Calculated properties

- amorphous 5:1:3 indium-gallium-zinc oxide, In atom (bonded to 5 O; 2.87 Å from the defect) at an O vacancy (charge +2; the missing O was bonded to 3 In and 1 Zn; nearest metals Zn at 2.1 Å, In at 2.5 Å, In at 2.8 Å, In at 2.9 Å and Zn at 3.2 Å): r2SCAN meta-GGA (remark: not checked against measurements; a learned potential made the glass; includes a lasting rearrangement of the glass; without the cell's charged background, about 0.2 eV higher per unit of positive charge; with the core hole its sign may differ) initial-state In 1s core-level shift (CLS) from the mean In binding energy in the defect-free film -0.06 eV, change in the atom's initial-state In 1s binding energy on introducing the defect 0.06 eV
- parallel SnSe2-on-HfSe2 heterobilayer sliding from the AbC AbC to the AbC BcA configuration, stacking notation starts at the bottom, capitals mark anions, common in-plane lattice imposed on the layers: optB86b-vdW (remark: not checked against measurements) unit cell length a 3.777 Å, change in the potential step ΔV = V(vacuum above) − V(vacuum below) -42.1 mV, 2D ferroelectric polarization (half the magnitude of the out-of-plane dipole change per area on switching) 0.186 pC/m
- gaseous GeH2(OMe2), name: (dimethyl ether)dihydridogermanium: ωB97X-D3(BJ) E_ZPE 2.624 eV
- free pair of neutral fluorine and osmium atoms, collision treated classically, repulsive wall only, lowest state found, as a function of relative translational energy: scalar-relativistic LDA (remark: not checked against measurements) elastic momentum-transfer cross section Q_m at 100 eV 2.90 Å², elastic momentum-transfer cross section Q_m at 300 eV 1.83 Å², elastic momentum-transfer cross section Q_m at 1000 eV 0.986 Å², elastic momentum-transfer cross section Q_m at 3000 eV 0.489 Å²
- amorphous Zr2Al2O7, reaction Al-O + HF → Al-F + H-O of one molecule with one Al-O bond, at one 1.74 Å bond picked for a low transition state, with the attacked Al bonded to 4 O, and the leaving O to 2 Al and 1 Zr at angles of 115° and 129° to the bond, in the product: r2SCAN+rVV10 (remark: a learned potential made the glass; other bonds change too; the molecule splits at another bond first; the attacked bond doesn't fully break) Bader charge on Al at the site of attack 2.51 e, net Bader charge on the departing O -1.49 e, Bader effective charge of the F atom originating from the molecule -0.87 e, Bader effective charge of the H atom that undergoes transfer 0.65 e
- baddeleyite-type HfO2, fluorine dopant on an oxygen site complexed with an oxygen-site vacancy, most stable configuration on the diffusion path: r2SCAN meta-GGA (remark: the pair may not be bound; a rival form or path lies close; not checked against measurements) relaxation volume in charge state +3 with the Fermi level at the valence band maximum -0.8 Å3, V_rel (q = +3, E_F = CBM) 1.8 Å3
- α-cristobalite SiO2 (101) with silanol number α_OH = 4.9 nm⁻² (single silanols), surface O atom (bonded to Si, and to Ta of the adsorbate; 0.3 Å below the adsorbate-free surface's top heavy atom) beside the adsorbed product of the step O-TaCl4* + AlMe3 → O-TaMeCl3* + AlMe2Cl (earlier: TaCl5 binds at O-H and loses Cl as HCl), adsorption density 0.61 nm⁻²: r2SCAN ΔSCF on r2SCAN+rVV10 geometries (remark: its lab check passed, but had no case like this; the product may have lower forms) O 1s core ionization energy (relative to the vacuum level of the surface with no adsorbate, calibrated using one experimental peak) 537.76 eV, ΔE_B(O 1s) relative to the substrate line -0.21 eV, initial-state O 1s chemical shift referenced to the substrate signal 0.74 eV, final-state contribution to the O 1s core-level shift relative to the substrate peak -0.95 eV
- Al/Ir-terminated IrAl(110) with adsorbed CCN: rev-vdW-DF2 d_min(C–Al), adsorbate C to surface Al 1.98 Å, d_min(C–Ir), adsorbate C to surface Ir 2.10 Å, C-C bond length of the adsorbed species 1.39 Å, C–N bond length in the adsorbate 1.18 Å
- the reaction SiI2CH3* → SiICH3* + I* on Si-terminated NbSi2(10-12): rev-vdW-DF2 (remark: not checked against measurements) energy of reaction with all species adsorbed separately -0.53 eV
- Ruddlesden-Popper Sr2TiO4, (001) film clamped to the lattice of LaNiO3, space group I4/mmm: GGA-PBEsol (remark: not checked against measurements) energy of the strained cell relative to the stress-free cell 67.9 meV per formula unit, average in-plane stress σ_avg (> 0 for tension) -6.1 GPa, biaxial strain (positive = tensile) -1.97 %
- amorphous 1:3:2 indium-gallium-zinc oxide, O atom (of a hydroxyl; neighbours Ga at 1.91 Å (which has 4 O), Ga at 1.95 Å (4 O); H at 0.993 Å; 0.99 Å from the defect) at interstitial H (charge +1; as a hydroxyl; nearest metals Ga at 2.4 Å, Ga at 2.5 Å, Ga at 2.5 Å, Ga at 2.7 Å and In at 3.2 Å): LAK ΔSCF on r2SCAN geometries (remark: a learned potential made the glass; without the cell's charged background, about 0.2 eV higher per unit of positive charge) O 1s core-level binding energy shift relative to the O average in the defect-free film 1.53 eV
- amorphous In-Ga-Zn oxide (In:Ga:Zn = 1:1:2), O atom (bonded to 2 Ga and 1 Zn; to 1 Ga and 2 Zn without the defect; 2.66 Å from the defect) at an O vacancy holding one H (charge -1; as H on metal; the missing O was bonded to 2 In and 2 Zn; nearest metals In at 1.7 Å, Zn at 1.9 Å, Zn at 2.0 Å, Zn at 2.6 Å and Zn at 3.3 Å): r2SCAN meta-GGA (remark: such values missed their lab check; a learned potential made the glass; it may ionize in a larger cell; metals trap two of the electrons, and in HSE06 such forms are almost never as stable as charge +1; includes a lasting rearrangement of the glass; the sign means little, as η is near 1) C_Q(¹⁷O) 4.42 MHz, EFG tensor asymmetry 0.92
- Mo(PF3)5 on Si-terminated Mo3Si(110): rev-vdW-DF2 (remark: a ligand is bound by another atom than usual) net QTAIM charge on the adsorbate -0.60 e, ΔΦ upon adsorption (1 adsorbate per 2.03 nm²) 0.54 eV, largest harmonic frequency of the adsorbed species 868 cm⁻¹
- hydroxylated (0001) surface of hexagonal La2O3 with 10.0 OH groups per nm², surface O atom (bonded to 4 La; 3.4 Å below the adsorbate-free surface's top heavy atom) beside the adsorbed product of the step O-H* + MoO2Cl2 → O-MoO2Cl* + HCl, adsorption density 0.83 nm⁻²: r2SCAN ΔSCF on r2SCAN+rVV10 geometries (remark: its lab check passed, but had no case like this; one of several forms of this termination; the surface is metastable, as it has a lower form; the product may have lower forms; a little less sure, as it converged slowly) O 1s core ionization energy (relative to the vacuum level of the surface with no adsorbate, calibrated using one experimental peak) 531.52 eV
- reaction Ru(acac)2(CO)2* → Ru(acac)(CO)2* + acac* on Ru(0001), acac: acetylacetonate: harmonic transition-state theory on RPBE//rev-vdW-DF2 (remark: DFT didn't follow the whole path; the reactant is unbound in this method, so this means little) log10 of the forward rate constant in s⁻¹ at 200 °C 4.8, log10 of the forward rate constant in s⁻¹ at 300 °C 6.3, log10 of the forward rate constant in s⁻¹ at 400 °C 7.4
- ZrO2:Ce (Pca2₁, Ce on 12.5% of cation sites), (111) thin film under -2% biaxial strain, one quasirandom Zr28Ce4O64 supercell: r2SCAN meta-GGA (remark: not checked against measurements) calculated energy gap (counting any defect levels) 2.34 eV
- N_O in amorphous In-Ga oxide (In:Ga = 1:5), O site, d(Ga–O) = 1.84, 1.84, 1.92 Å in the defect-free cell: DD-PBE0 (remark: a learned potential made the glass; not checked against measurements, and a related check on crystals missed; a single hole may be bound too weakly; one site in one model; includes a lasting rearrangement of the glass) (0/+) charge transition level below the CBM 1.45 eV, (0/+) charge transition level above the VBM 2.96 eV
- gas-phase dissociative electron attachment e⁻ + SiMeI2 → SiMeI⁻ + I: ωB97M-V//ωB97X-D3(BJ) (remark: not checked against measurements) thermochemical threshold E_th(0 K) 0.65 eV
- aqueous etch step in which water breaks the Ge-H bond of SiGe (modeled as the cluster GeH(SiH3)F-H), 3 additional explicit water molecules, pure water, associative mechanism: PBE0-D3(BJ)/SMD//B3LYP-D4 (remark: this method missed its lab check) Gibbs free energy of the reactant complex relative to the separated reactants at 25 °C 19.0 kJ/mol, relative Gibbs energy of the intermediate adduct (25 °C, separated reactants taken as zero) 20.8 kJ/mol, relative Gibbs free energy of transition state 2 at 25 °C (Ge–H bond cleavage plus 4 H transfers, separated reactants = 0) 123.9 kJ/mol, ΔG_PC relative to isolated reactants (T = 25 °C) 7.8 kJ/mol
- clean germanium (100) surface with p(2×2) ordering of buckled dimers, SiH4 adsorbed, lateral cell area: 1.28 nm²: r2SCAN+rVV10 closest H···Ge contact, H of the molecule to Ge of the surface 2.02 Å, largest relative Si–H bond length change (elongation) in the adsorbed molecule 4 %
- 3C-SiC (F-43m), Co on Si's site: HSE06 hybrid DFT (remark: less sure for a partly filled d or f shell; a charge may not be stable; this method missed its lab check) (2-/-) charge transition level above the VBM 1.94 eV, (2-/-) charge transition level below the CBM 0.29 eV
- SiH3O⁻ formation from gaseous AlH(OSiH3) by electron-induced ion-pair dissociation, leaving AlH⁺: ωB97M-V//ωB97X-D3(BJ) (remark: not checked against measurements) thermochemical threshold E_th(0 K) 9.16 eV
- amorphous In-Ga-Zn oxide (In:Ga:Zn = 2:1:2), O atom (bonded to 1 In and 2 Ga at 1.78 to 2.15 Å), defect-free, quenched sample 4: r2SCAN with semicore states (remark: such values missed their lab check; a learned potential made the glass) C_Q(¹⁷O) 4.42 MHz
- co-substituted layered hexagonal AlN (no buckling allowed) with Ca at a cation fraction of 8.33% and O at an anion fraction of 8.33%, no applied stress, one SQS realization with cell contents Al44Ca4N44O4: r2SCAN+rVV10 volume per cation site 20.35 Å3, lattice parameter ratio c/a 1.273